Simulation summary

| Formula | Method | Remark | Adsorption energy of the last O atoms added [eV] | Average O adsorption energy [eV] |
|---|---|---|---|---|
| O/W(110) (10 L O2 at 450 K) | PET-MAD (a learned potential) | - | -4.42 | -4.79 |
| O/Nb(110) (30 L O2 at 400 K) | the mean of r2SCAN and BEEF-vdW | a bulk oxide is more stable | -3.55 | -4.42 |
| oxygen on Ru(0001), after 1 L of O2 at 350 K | BEEF-vdW (VASP) | - | -2.68 | -2.69 |
| O/Zr(0001) (3 L O2 at 300 K) | the mean of r2SCAN and BEEF-vdW | - | -5.84 | -5.98 |
| O/Pt(1 ML)/Ru(0001) (100 L O2 dosed at 300 K) | the mean of r2SCAN and BEEF-vdW | - | -0.368 | -0.309 |
| O/V(110) (300 L O2 at 250 K) | the mean of r2SCAN and BEEF-vdW | a bulk oxide is more stable | -2.47 | -4.30 |